Calculated properties

[DFT-HSE06] K3(SeO4)F (space group I4/mcm), H_i defect: (+/−) CTL above the VBM = 3.89 eV, (+/−) CTL below the CBM = 2.32 eV
[DFT-HSE06] WS2 (space group P-6m2), F_S defect, 2h position, fractional coordinates 1/3, 2/3, 0.08: (+/0) CTL above the VBM = 0.69 eV, (+/0) CTL below the CBM = 0.99 eV, (0/−) CTL above the VBM = 1.56 eV, (0/−) CTL below the CBM = 0.12 eV
[DFT-HSE06] Cd4Te2SeS (space group I-42m), Cd vacancy: (2+/0) CTL above the VBM = 0.28 eV, (2+/0) CTL below the CBM = 1.10 eV, (0/−) CTL above the VBM = 0.77 eV, (0/−) CTL below the CBM = 0.61 eV, (−/2−) CTL above the VBM = 0.85 eV, (−/2−) CTL below the CBM = 0.53 eV
[r2SCAN with HSE06 band edges] BaSrZn2O2Se2 (space group P3m1), K on Ba's site (remark: further charges may be stable): (0/−) CTL above the VBM = 0.46 eV, (0/−) CTL below the CBM = 2.68 eV
[DFT-HSE06] β-BiNbO4, H_i defect: (+/0) CTL above the VBM = 3.11 eV, (+/0) CTL below the CBM = 0.73 eV, (0/−) CTL above the VBM = 3.49 eV, (0/−) CTL below the CBM = 0.35 eV
[r2SCAN with HSE06 band edges] AgSO3F (space group P2_1), F_O defect, on the 2a site, fractional coordinates 0.06, 0.27, 0.75: (0/−) CTL above the VBM = 1.90 eV, (0/−) CTL below the CBM = 2.50 eV
[r2SCAN with HSE06 band edges] delafossite YCuO2 (space group R-3m), Mg_Y defect (remark: further charges may be stable): (0/−) CTL above the VBM = 0.67 eV, (0/−) CTL below the CBM = 3.24 eV
[r2SCAN+rVV10 with HSE06 band edges] As2SeS2 (space group P2_1/c), F_S defect, Wyck. 4e, frac. coords [0.37, 0.63, 0.38] (remark: further charges may be stable): (+/−) CTL above the VBM = 1.19 eV, (+/−) CTL below the CBM = 0.61 eV
[r2SCAN+rVV10 with HSE06 band edges] Ba2GeP2 (space group P2_1/c), Si_P defect, Wyck. 4e, frac. coords [0.24, 0.1, 0.67]: (+/0) CTL above the VBM = 0.11 eV, (+/0) CTL below the CBM = 0.83 eV, (0/−) CTL above the VBM = 0.49 eV, (0/−) CTL below the CBM = 0.45 eV
[DD-RSH-CAM] tetradymite (Bi2Te2S) (space group R-3m), Pb_Bi defect: (0/−) CTL above the VBM = 0.00 eV, (0/−) CTL below the CBM = 0.65 eV
[DD-RSH-CAM] Ge7Si9 (space group Pm), Ga_Ge defect, on the 1a site, fractional coordinates 0.63, 0, 0.63: (0/−) CTL above the VBM = 0.02 eV, (0/−) CTL below the CBM = 0.90 eV
[PBE0] monoclinic HfO2 (space group P21/c), C on O's site next to S on O's site (remark: C_O–S_O(+4) may not be converged; a level of C_O–S_O may be missing): (4+/2+) CTL above the VBM = 2.87 eV
[PBE0] α-CaF2, (Vac_Ca + Vac_Ca) complex (remark: the host may rearrange around v_Ca–v_Ca(-1); the host may rearrange around v_Ca–v_Ca(-2)): (−/2−) CTL above the VBM = 2.16 eV
[DFT-HSE06] CdO (space group Fm-3m), Nd_Cd defect (remark: 4f levels left out): (+/0) CTL above the VBM = 0.90 eV, (+/0) CTL below the CBM = 0.00 eV
[r2SCAN with HSE06 band edges] SrMg2N2 (space group P-3m1), Mg_i defect (remark: further charges may be stable): (2+/+) CTL above the VBM = 2.86 eV, (2+/+) CTL below the CBM = 0.05 eV, (+/0) CTL above the VBM = 2.90 eV, (+/0) CTL below the CBM = 0.01 eV
[DFT-HSE06] scheelite-type YVO4 (space group I4_1/a), Va_V defect (remark: further charges may be stable): (2+/+) CTL above the VBM = 1.30 eV, (2+/+) CTL below the CBM = 3.10 eV, (+/−) CTL above the VBM = 2.53 eV, (+/−) CTL below the CBM = 1.87 eV, (−/2−) CTL above the VBM = 2.67 eV, (−/2−) CTL below the CBM = 1.73 eV
[DFT-HSE06] MgZnSe2 (space group I-42d), Al_Zn defect: (+/0) CTL above the VBM = 3.02 eV, (+/0) CTL below the CBM = 0.04 eV
[r2SCAN with HSE06 band edges] La2O2Te (space group I4/mmm), Vac_Te defect (remark: further charges may be stable): (2+/+) CTL above the VBM = 1.62 eV, (2+/+) CTL below the CBM = 1.16 eV, (+/0) CTL above the VBM = 2.17 eV, (+/0) CTL below the CBM = 0.61 eV
[DFT-HSE06] Cd(CH4N2S)2(SCN)2·2H2O (space group P-1), F_O defect: (+/−) CTL above the VBM = 2.53 eV, (+/−) CTL below the CBM = 2.20 eV
[DD-RSH-CAM] BaSnS3 (space group Pnma), Sn_S defect, multiplicity 4, Wyckoff letter c, fractional position 0.47, 0.25, 0.1 (remark: further charges may be stable): (−/2−) CTL above the VBM = 1.83 eV, (−/2−) CTL below the CBM = 0.20 eV
[r2SCAN with HSE06 band edges] KScO2 (space group R-3m), O_i defect (remark: further charges may be stable): (+/0) CTL above the VBM = 1.06 eV, (+/0) CTL below the CBM = 4.31 eV, (0/2−) CTL above the VBM = 3.31 eV, (0/2−) CTL below the CBM = 2.05 eV
[r2SCAN with HSE06 band edges] Sr2LaGaO5 (space group Fmmm), Mg_La defect: (0/−) CTL above the VBM = 1.11 eV, (0/−) CTL below the CBM = 3.88 eV
[DFT-HSE06] 2H-MoS2 (space group P6_3/mmc), Cu_Mo defect: (0/−) CTL above the VBM = 0.44 eV, (0/−) CTL below the CBM = 1.01 eV, (−/2−) CTL above the VBM = 1.11 eV, (−/2−) CTL below the CBM = 0.34 eV
[r2SCAN with HSE06 band edges] marcasite FeS2, H_i defect: (+/−) CTL above the VBM = 1.38 eV, (+/−) CTL below the CBM = 0.86 eV